Computed values

Lu2Si3N4O3 [P-42_1m, tetragonal] by MACE-MPA-0 (machine-learned potential) → lowest Γ-point phonon frequency excluding acoustic modes (imaginary reported as negative) 41.14 cm^-1
TiGePTe2, sheet, -2% biaxial strain in its plane by PET-OMat-S (machine-learned potential) → lowest Γ-point phonon frequency excluding acoustic modes (imaginary reported as negative) 30.26 cm^-1
LiNbMoO6 [R3, rhombohedral] by DFT (PBE) → lowest Γ-point phonon frequency excluding acoustic modes (imaginary reported as negative) 120.9 cm^-1, mean electronic dielectric constant ε∞ 5.734, mean long-wavelength refractive index 2.395, optical anisotropy Δn (ne − no) -0.135
CsY2CAs [P4mm, tetragonal] by PET-MAD-S 1.6 (machine-learned potential) → lowest Γ-point phonon frequency excluding acoustic modes (imaginary reported as negative) 46.85 cm^-1
MgSnO2 [P4mm, tetragonal] by DFT (LDA) → lowest Γ-point phonon frequency excluding acoustic modes (imaginary reported as negative) 207.2 cm^-1
CuAu-ordered Ga2SbAs [P-4m2] by PW91 → lowest Γ-point phonon frequency excluding acoustic modes (imaginary reported as negative) 62.90 cm^-1
Ga5AlN6 [R3] by GFN1-xTB (tight binding) → lowest Γ-point phonon frequency excluding acoustic modes (imaginary reported as negative) 99.31 cm^-1
AuScCl4 [C2/m, monoclinic], at 3 GPa by PBE+D3(BJ) → lowest Γ-point phonon frequency excluding acoustic modes (imaginary reported as negative) -65.82 cm^-1
GeBi2Se2Te2 [I-4m2, tetragonal] by PET-OMAD-S (machine-learned potential) → lowest Γ-point phonon frequency excluding acoustic modes (imaginary reported as negative) -113.3 cm^-1
MnFeNi6 [P4/mmm, tetragonal] by MEAM (force field) → lowest Γ-point phonon frequency excluding acoustic modes (imaginary reported as negative) 78.08 cm^-1
titanium orthosilicate (TiSiO4) [I-4, tetragonal] by MACE-MPA-0 (machine-learned potential) → lowest Γ-point phonon frequency excluding acoustic modes (imaginary reported as negative) 76.97 cm^-1
ordered MoS1.5Se0.5 [P3m1, trigonal], shear strain of +1.2% between the [11-20] and [0001] directions by PET-OMAD-S+D3(BJ) (machine-learned potential) → lowest Γ-point phonon frequency excluding acoustic modes (imaginary reported as negative) 37.26 cm^-1